First-principles data

Calculations on gaseous Me2CO (name: acetone) with ωB97X-D3(BJ) yield a zero-point vibrational energy (ZPVE) of 2.291 eV. Calculations on the gas-phase protolysis AlF3 + HI → AlF2I + HF with ωB97X-D3(BJ) yield a ΔS‡(298 K, 1 bar) relative to separated reactants on the singlet surface of -133.3 J/(mol K) and a zero-point energy correction to the activation enthalpy from separated reactants (singlet pathway) of 0.3 kJ/mol. Calculations on a carbon divacancy (V_C–V_C) in 4H-silicon carbide (P6_3mc) (C_h–C_k site pair, M(q = +2) = 0 μ_B, M(q = +1) = 1 μ_B) with DD-r²SCAN + one-dimensional multiphonon theory with HSE06 coupling (remark: from an extrapolated curve; other routes probably dominate; such values missed their lab check badly, and real capture can be far faster) yield a direct nonradiative multiphonon electron capture cross section at T = 300 K, initial charge state +2 of 1.1e-22 cm². With ωB97M-V//r²SCAN+rVV10, we obtain for the reaction O-H* + HfCl4 → O-HfCl3* + HCl (first ligand exchange) on GaN(0001), with OH on three in four of the top Ga atoms and H2O on the rest (A = 1.05 nm² per surface cell) (remark: r2SCAN+rVV10 missed its lab check on barriers; other bonds change too; the polar slab has an unscreened field) an activation energy from the adsorbed state of 1.38 eV, an energy of the transition state above the separated reactants of -1.01 eV and a reverse barrier from the adsorbed products of 0.89 eV. Calculations on a hydrogen interstitial in hexagonal lanthana (charge +1, Cs symmetry, local vibrational mode: the highest of 3, mainly a stretch of O-H) with HSE06 at r²SCAN's lattice (remark: the structure may be metastable in r2SCAN; rough, as the stretch pulls hard on its neighbours) yield a harmonic vibrational frequency of 3587 cm-1. Calculations on the gas-phase dissociative electron attachment e⁻ + Mo(NtBu)(OH) → Mo(OH)⁻ + NtBu with ωB97M-V//ωB97X-D3(BJ) (remark: not checked against measurements) yield a thermodynamic threshold (T = 0 K) of 4.00 eV. Calculations on the Cl–Au pair (neutral atoms, isolated) (lowest state found, referenced to the free atoms) with scalar-relativistic Hartree-Fock (remark: not checked against measurements) yield a pair interaction energy at an interatomic distance of 1.3 Å of 37.07 eV, a pair interaction energy at an interatomic distance of 1.4 Å of 23.41 eV, a pair interaction energy at an interatomic distance of 1.5 Å of 14.32 eV, a pair interaction energy at an interatomic distance of 1.6 Å of 8.275 eV, a pair interaction energy at an interatomic distance of 1.8 Å of 1.730 eV and a pair interaction energy at an interatomic distance of 2 Å of -0.858 eV. With ωB97M-V//ωB97X-D3(BJ), we obtain for the gas-phase dissociative ionization e⁻ + SiH2(OMe) → SiH2 + OCH3⁺ (rearranged) + 2 e⁻ (remark: not checked against measurements) a thermodynamic threshold (T = 0 K) of 10.73 eV. With rev-vdW-DF2, we obtain for stepped Rh(211) with one top-plane Rh atom replaced by N (structural relaxation displaces nitrogen from the site) (remark: this method missed its lab check on pure metals; metastable, as the impurity lies lower away from the site) an energy change on replacing one rhodium atom with nitrogen drawn from gaseous NH3 less 3/2 H2, the removed atom going to solid rhodium of 0.78 eV and a ΔE_seg (this site minus the equivalent site at 4.5 Å depth) of -2.76 eV. With r²SCAN+rVV10, we obtain for the etch step *Ti + *OH + HBr(g) → *Ti-Br + H2O(g) (HBr turning OH into H2O, with its Br going to Ti; once the site has reacted with 1 HBr) on clean TiO2-terminated (001) surface of tetragonal SrTiO3 (surface area of 1.21 nm² per cell) (remark: not checked against measurements; the reference surface relaxed to a lower form) a reaction energy ΔE = E(separated products) − E(separated reactants) of -0.23 eV, a reaction energy from the separated reactants to the adsorbed products, before desorption of -1.04 eV and a desorption energy (E_des) of the gas-phase product of 0.81 eV. Calculations on the aqueous cleavage of the B-N bond of B(OH)2-NHBH2 (a cluster model of boron nitride) by water (helped by H3PO4) (explicit solvation by 3 further H2O, 1 mol dm⁻³ etchant, by an associative mechanism) with PBE0-D3(BJ)/SMD//B3LYP-D4 (remark: this method missed its lab check; in ωB97M-V/SMD it lies below a neighboring minimum, so is no barrier from that side) yield a Gibbs energy ΔG of the B–N bond-breaking transition state TS3 at 25 °C referenced to infinitely separated reactants of 54.2 kJ/mol. With r2SCAN, we obtain for N on O's site next to N on O's site in α-Al2O3 (R-3c) (in its lowest form at each charge) (remark: not checked against measurements) a donor level (+/0) above Ev of 1.53 eV, a dε(+1/0)/dP, referenced to the VBM of -10 meV/GPa and a d(EC − ET)/dp, +1/0 level of 60 meV/GPa.